With G₀W₀@r2SCAN (with r2SCAN's spin-orbit coupling added), we obtain for scheelite-type barium tungsten oxide [I41/a] a theoretical G0W0+SOC direct band gap of 7.38 eV and a lowest direct bandgap relative to the fundamental bandgap (one-shot GW with spin-orbit interaction) of 0.07 eV.

Calculations on BiInS2 [P21/m] with r2SCAN+rVV10 yield a mass per unit volume of 6.10 g/cm3, a formation energy with respect to competing phases of 23 meV per atom and an E_coh per atom of 3.39 eV per atom.

With HSE06+D3, we obtain for ScSbS3 [P21/m] an atomic volume of 22.0 Å3/atom.

Calculations on CdGaSbS [R3m] with derived from AMSET without the carriers' screening of phonons (r2SCAN's bands fitted to HSE06's, with spin-orbit coupling), and from the phonons' Boltzmann equation (r2SCAN+rVV10) yield a dimensionless figure of merit at 600 K, optimized over hole concentration, with the phonon thermal conductivity scaled from 300 K of 0.099.

With r2SCAN+rVV10, we obtain for C12A7 electride (C12A7:e-) a B0 of 107 GPa.

Calculations on orthorhombic tin(II) selenide [Pnma] (gap: HSE06, wavelength: 589, thickness: 500) with r2SCAN+rVV10 with independent particles and HSE06's gap, at long wavelengths yield a n(0) (IPA) of 3.841 and an independent-particle birefringence Δn in the long-wavelength limit of 0.189. Measurements on it find a refractive index of 3.595 (long-wavelength limit, n infinity).

With DFT (r2SCAN), we obtain for La4Au3Ge [Pmm2] an atomic volume of 27.8 Å3/atom.

Calculations on Cd4TeS3 [I-42m] (wavelength: 670, thickness: 2500, diameter: 30, bias: 5, gap: HSE06, bands: semilocal) with AMSET (on r2SCAN's bands) yield a photodiode electron mobility μn of 353.7 cm²/(V s) and a hole mobility in the photodiode of 21.0 cm²/(V s).

Calculations on Be2TeS [I-42d] (temperature: 300, grain: 20, mass of: S, mass: 127.6) with Boltzmann equation in r2SCAN, with S's mass set to 127.6 yield a relative coherence contribution to the lattice thermal conductivity at 300 K (BTE, r2SCAN, one element's mass changed) of 0.96 %, a four-phonon scattering fraction for heat-carrying modes at 300 K from the Boltzmann transport equation with r2SCAN and an altered atomic mass for one element of 5.4 %, a mean free path above which phonons carry half of the heat at 300 K (Boltzmann transport equation, r²SCAN, altered mass for one element) of 133.6 nm, a lattice thermal conductivity along the a axis at 300 K from the Boltzmann transport equation in r2SCAN with the atomic mass of one element changed of 52.49 W/m-K, a b-direction κph at 300 K from the Peierls–Boltzmann equation at the r²SCAN level, with one element assigned a different atomic mass of 52.49 W/m-K and a κL along c at 300 K (r2SCAN BTE, mass of one atomic species changed) of 50.83 W/m-K.

With DFT (r2SCAN), we obtain for BaSr2Zn4 [Immm] a mass per unit volume of 4.52 g/cm3, a formation energy with respect to competing phases of 24 meV per atom, an E_coh per atom of 1.84 eV per atom and a density of states at the Fermi energy of 0.83 per eV per atom.

With hybrid DFT (HSE06), we obtain for double perovskite LiLa2TaO6 an a-axis lattice thermal conductivity at 300 K (BTE, HSE06) of 1.90 W/m-K, a κ_lat along the b axis at 300 K from the phonon Boltzmann equation in HSE06 of 1.52 W/m-K, a HSE06 lattice thermal conductivity κ_lat in the c direction at 300 K from the phonon Boltzmann equation of 1.84 W/m-K, a thermal-conductivity-weighted median phonon mean free path at 300 K from HSE06 BTE calculations of 12.5 nm, a directionally averaged lattice thermal conductivity κL of the isotopically pure crystal at 300 K from the HSE06 phonon BTE of 1.78 W/m-K and a 4ph share of the total scattering rate of heat-carrying phonons at 300 K (HSE06 phonon BTE) of 12.6 %.

With HSE06+D3, we obtain for GeSb2Te4 [R3m] an atomic volume of 29.6 Å3/atom.